First-principles data

Crystal & Space group & Functional & Result & expt. \\
\hline
hexagonal ThRh$_{3}$Ga$_{2}$ & P6/mmm & r²SCAN+rVV10 & formation energy per atom -0.9 eV per atom & - \\
rhombohedral PdTe (palladium monotelluride) & R-3m & r²SCAN+rVV10 & ρ 8.21 g cm⁻³; E$_{compound}$ − E$_{competing}$ phases 110 meV per atom; atomisation energy per atom 3.74 eV per atom; electronic DOS g(E$_{F}$) 0.56 per eV per atom & PdTe (P63/mmc): cohesive energy 626 kJ/mol (heats of formation); PdTe (kotulskite, nickeline type, P63/mmc): density 9.18 g/cm³ \\
orthorhombic UTeO$_{5}$ (uranyl tellurite) & Ama2 & r²SCAN+rVV10 & computed band gap 2.4 eV & - \\
hexagonal BaZnBe$_{2}$O$_{4}$ & P-62c & r2SCAN & ρ 4.90 g cm⁻³; E$_{compound}$ − E$_{competing}$ phases 41 meV per atom; atomisation energy per atom 5.39 eV per atom & - \\
tetragonal KTaN$_{2}$ & P4/nmm & r2SCAN & magnetization M 0.0 Bohr magnetons per atom & - \\
orthorhombic Li$_{2}$Pt$_{2}$B & Pbam & r2SCAN & magnetization M 0.0 Bohr magnetons per atom & - \\
tetragonal MoAl & P4/mmm & r2SCAN & formation energy per atom -0.1 eV per atom & - \\
BaSiH6 & R-3m & r²SCAN+rVV10 & formation energy per atom -0.3 eV per atom & - \\
orthorhombic Ca$_{2}$CuAlC$_{2}$ & Ibam & r²SCAN+rVV10 & low-frequency dielectric constant 31 & - \\
orthorhombic K$_{2}$TlTe$_{6}$ & Imm2 & r²SCAN+rVV10 & mean atomic volume 37 Å³ per atom & - \\
wurtzite lithium iodide & - & r2SCAN & low-frequency dielectric constant 5 & LiI (Fm-3m): static permittivity 16.85 \\
orthorhombic Sr$_{2}$Pd$_{2}$Cd & Immm & r2SCAN & avg. imaginary dielectric constant from band-to-band transitions (800–2500 nm) 23.3; average 700–1350 nm optical absorption per particle volume for a small spherical nanoparticle in water 8.6 μm² per μm³; average 400–700 nm optical absorption per particle volume for a small spherical nanoparticle in water 29.8 μm² per μm³ & - \\
HfZrSe6 & Pm & a calculation of effective masses (r²SCAN on HSE06+D3's structure, without spin-orbit coupling) & splitting between the spin-up and spin-down valence band maxima 0.00 eV & - \\
orthorhombic LaPS & Pnma & r²SCAN+rVV10 & magnetization M 0.0 Bohr magnetons per atom & - \\
tetragonal MoReAl$_{2}$Ge$_{2}$ & P4mm & r2SCAN & formation energy per atom -0.2 eV per atom & - \\
Y2AlSi2 & Immm & r2SCAN & ρ 4.26 g cm⁻³; E$_{compound}$ − E$_{competing}$ phases -14 meV per atom; atomisation energy per atom 5.01 eV per atom; electronic DOS g(E$_{F}$) 0.46 per eV per atom & - \\
orthorhombic zinc germanium nitride & - & r2SCAN & electron effective mass m* 0.21 m_e & - \\
rhombohedral RbCu$_{2}$Si & R-3m & PBEsol & room-temperature resistivity 19 μΩ·cm & - \\
rhombohedral SrMgSn$_{2}$O$_{6}$ & R3 & HSE06 & mean atomic volume 15 Å³ per atom & - \\
triclinic KNbMoO$_{6}$ & P1 & r²SCAN with independent particles and HSE06's gap, at 589 nm & birefringence Δn at 589 nm for a photon energy below the direct gap 0.168; real part of the refractive index at 589 nm (provided the direct gap exceeds the photon energy) 2.31 & - \\
orthorhombic Ca$_{3}$SiH$_{2}$ & Cmcm & HSE06 & mean atomic volume 20 Å³ per atom & - \\
Rh2InH2 & I4/mmm & r2SCAN & magnetization M 0.0 Bohr magnetons per atom & - \\
tetragonal MnAgSb & P4/nmm & r2SCAN & largest site-resolved magnetic moment 4.18 μB; saturation magnetic polarisation J$_{s}$ 0.00 T; energy of the lowest non-ferromagnetic order relative to the ferromagnetic state -269.1 meV per magnetic atom & - \\
rhombohedral Sr$_{3}$Hg$_{6}$Cd$_{5}$Te$_{2}$ & R-3m & r²SCAN+rVV10 & E$_{compound}$ − E$_{competing}$ phases 43 meV per atom; atomisation energy per atom 1.97 eV per atom & - \\
monoclinic CeP$_{5}$ & P2$_{1}$/m & LDA & TDDFT absorption depth at 30.4 nm 76.4 nm; TDDFT absorption depth at 58.4 nm 18.0 nm; R(30.4 nm) from TDDFT 0.48 %; R(58.4 nm) from TDDFT 7.4 %; attenuation length at λ = 30.4 nm normalized to its value at λ = 58.4 nm 4.2 & - \\
LaCoSi2 & Cmcm & r2SCAN & formation energy per atom -0.7 eV per atom & - \\
trigonal Pd$_{2}$Te$_{4}$Se$_{3}$ & P3m1 & r²SCAN+rVV10 & total solar absorptance of a smooth, flat surface 30 %; −ε′/ε″ (633 nm) 0.57; power reflection coefficient at 633 nm 71 %; luminous transmittance in daylight (10 nm film) 16 %; absolute reflectance anisotropy between polarizations at 633 nm 0 points; avg. imaginary dielectric constant from band-to-band transitions (800–2500 nm) 62.5 & - \\
triclinic Li$_{2}$MoO$_{3}$ (lithium molybdate(IV)) & P-1 & r²SCAN+U & mean atomic volume 9 Å³ per atom & - \\
Y4GaAlSi6 & P-6m2 & linear response in r²SCAN & electron-phonon coupling constant λ 0.87 & - \\
tetragonal SrPr$_{2}$Sc$_{2}$O$_{7}$ & I4/mmm & r2SCAN & ρ 5.63 g cm⁻³; E$_{compound}$ − E$_{competing}$ phases 49 meV per atom & - \\
trigonal LaAl$_{2}$Si$_{2}$ & P-3m1 & PBEsol & formation energy per atom -0.4 eV per atom & - \\
rhombohedral La$_{2}$NCl & R-3m & linear response in PBEsol & electron-phonon coupling constant λ 0.17 & - \\